Simulation summary

PbAcGe in Cmcm, no. 63 / r2SCAN / net moment 0.00 μB per atom
Al2Ir3Os2ZrHf2LiSi in Imm2, no. 44 / r2SCAN / net moment 0.00 μB per atom
Ca3Si8H in R-3m, no. 166 / r2SCAN / net moment 0.00 μB per atom
PdHfTi2S6 in Cm / r2SCAN / net moment 0.00 μB per atom
Al3DyC3 in Pbca, no. 61 / r²SCAN+rVV10 (remark: 4f moments left out) / net moment 0.00 μB per atom
Ga2Pt6Ni in C2/m, no. 12 / r2SCAN / net moment 0.00 μB per atom
Bi5Pt2La5 in P-3m1, no. 164 / r²SCAN+D4 / net moment 0.00 μB per atom
SnCd2SiAs4 in I-4, no. 82 / r²SCANh / net moment 0.00 μB per atom
AuAgSe4 in P21/m, no. 11 / r²SCAN+rVV10 / net moment 0.00 μB per atom
Zr3Sc4CsN8 in R-3m, no. 166 / r2SCAN / net moment 0.00 μB per atom
Y4O5Se in P-3m1, no. 164 / r2SCAN / net moment 0.00 μB per atom
Ga11TlSb12 in P3m1, no. 156 / r²SCAN+rVV10 / net moment 0.00 μB per atom
Mg3K2Cs2F10 in Cmce, no. 64 / r²SCAN+rVV10 / net moment 0.00 μB per atom
Ca8Ge15OsO40 in Pm, no. 6 / r²SCANh (remark: the magnetic order is undecided) / net moment 0.03 μB per atom
MgCaS2 in R-3m, no. 166 / HSE06 / net moment 0.00 μB per atom
MgSrTe2 in Pnma, no. 62 / r²SCAN+rVV10 / net moment 0.00 μB per atom
K9Sb3H5F in P4mm, no. 99 / r²SCAN+rVV10 / net moment 0.00 μB per atom
cubic double perovskite OsCaBa2O6 / PBEsol / net moment 0.00 μB per atom
Cs5AsS4F2 in Cm, no. 8 / HSEsol / net moment 0.00 μB per atom
Nd2GeS in C2/c, no. 15 / r²SCAN+rVV10 (remark: 4f moments left out) / net moment 0.00 μB per atom
sulvanite (VCu3S4) / r²SCANh / net moment 0.00 μB per atom
AlSeBr7 in Pc, no. 7 / r²SCAN+rVV10 / net moment 0.00 μB per atom
Ta5C4H in I4/m, no. 87 / r2SCAN / net moment 0.00 μB per atom
RuInCd30Te24Se8 in Cmm2, no. 35 / r²SCAN+rVV10 (remark: the magnetic order is undecided) / net moment 0.00 μB per atom
In6CuNi2 in I4/mcm, no. 140 / r2SCAN / net moment 0.00 μB per atom
Zn3AsTe2 in Imm2 / r²SCAN+rVV10 / net moment 0.00 μB per atom
Ga3In8N11 in Cmc21, no. 36 / r2SCAN / net moment 0.00 μB per atom
Al4LaC3N in P-1, no. 2 / r2SCAN / net moment 0.00 μB per atom
Mg23Nd6Si in Fm-3m, no. 225 / r2SCAN (remark: 4f moments left out) / net moment 0.00 μB per atom
EuCd7Zn8Te8Se8 in R3m / r²SCAN+rVV10 (remark: the magnetic order is undecided) / net moment 0.00 μB per atom
Sn2Ir3Y in R3m, no. 160 / r2SCAN / net moment 0.00 μB per atom
ZrHfAs in I4/mmm, no. 139 / r2SCAN / net moment 0.00 μB per atom